Computed values

r2SCAN run on (1 1 2) scheelite-type lutetium orthovanadate surface, outermost layer O, subsurface 2 O finished: filled surface states above valence top = 0.28 eV, tensile surface stress averaged over directions = 1.0 N/m
r2SCAN run on (0 1 1) BaF4 surface (P2_1/m, monoclinic), outermost layer half a layer of F, subsurface half a layer of F and F finished: filled surface states above valence top = 0.69 eV, tensile surface stress averaged over directions = 1.5 N/m
r2SCAN+U run on (1 2 0) epsilon-ferric oxide surface, outermost layer O (out of Fe2O4), subsurface half a layer of O, half a layer of Fe2O2, half a layer of Fe4O4, half a layer of Fe2O2, half a layer of O, Fe, Fe2O3 (out of Fe2O4) and O finished: filled surface states above valence top = 0.69 eV, empty surface states below conduction bottom = 0.10 eV, tensile surface stress averaged over directions = 1.1 N/m
r2SCAN run on (1 1 0) Ca2PtO4 surface (Pbam, orthorhombic), outermost layer Ca, subsurface O finished: filled surface states above valence top = 0.31 eV, empty surface states below conduction bottom = 0.14 eV, tensile surface stress averaged over directions = 0.3 N/m
r2SCAN+U run on Cs2CrH4F10 (P21/c), (10-1) surface, ending in H over F, F and F finished: filled surface states above valence top = 0.40 eV, tensile surface stress averaged over directions = 0.0 N/m
r2SCAN run on KScMo2O8 (potassium scandium molybdate) (P-3m1, trigonal), (10-12) surface plane, outermost layer half a layer of O, subsurface half a layer of O and MoO2 finished: filled surface states above valence top = 0.40 eV, tensile surface stress averaged over directions = 0.4 N/m
r2SCAN run on K2NaCo(CN)6 (P21/c), (010) surface, ending in N over CN and C finished: filled surface states above valence top = 0.50 eV, tensile surface stress averaged over directions = -0.1 N/m
r2SCAN+rVV10 run on CsSeCN (cesium selenocyanate) (Pnma, orthorhombic), (1 0 0) surface plane, outermost layer Se, subsurface C (out of CsC), N, Cs (out of CsC) and Se finished: filled surface states above valence top = 0.84 eV, tensile surface stress averaged over directions = 0.1 N/m
r2SCAN+U run on (11-20) 2H-barium manganite surface (P6_3/mmc, hexagonal), outermost layer O, subsurface BaMnO finished: filled surface states above valence top = 0.67 eV, tensile surface stress averaged over directions = -0.5 N/m
r2SCAN+rVV10 run on (1 0 0) Cs3NpO2Cl4 surface (C2/c, monoclinic), outermost layer half a layer of Cs, subsurface Cl finished: filled surface states above valence top = 0.16 eV, empty surface states below conduction bottom = 0.13 eV, tensile surface stress averaged over directions = -0.1 N/m
r2SCAN run on (0 1 0) Sr2InAlS5 surface (Cmc2_1, orthorhombic), outermost layer half a layer of S, subsurface S finished: filled surface states above valence top = 1.01 eV, tensile surface stress averaged over directions = -0.1 N/m
r2SCAN run on (1 0 1) orthorhombic yttrium fluoride surface (Pnma, orthorhombic), outermost layer F, subsurface F finished: filled surface states above valence top = 0.53 eV, empty surface states below conduction bottom = 0.45 eV, tensile surface stress averaged over directions = 2.1 N/m
r2SCAN+rVV10 run on C6H6CdN10O2S (P-1), (102) surface, ending in N over C2H2N finished: filled surface states above valence top = 0.24 eV, empty surface states below conduction bottom = 0.86 eV, tensile surface stress averaged over directions = 0.2 N/m
r2SCAN+U run on AgMo3O6(PO4)2 (P21/m), (10-1) surface, ending in O over MoO3 finished: filled surface states above valence top = 0.38 eV, tensile surface stress averaged over directions = 0.3 N/m
r2SCAN run on (21-34) In6IrO12 surface (R-3, rhombohedral), outermost layer O, subsurface In6IrO10 finished: filled surface states above valence top = 0.33 eV, tensile surface stress averaged over directions = 0.8 N/m
r2SCAN+rVV10 run on (10-11) RbYS2 surface (R-3m, rhombohedral), outermost layer half a layer of Rb, subsurface S finished: filled surface states above valence top = 0.12 eV, tensile surface stress averaged over directions = 0.5 N/m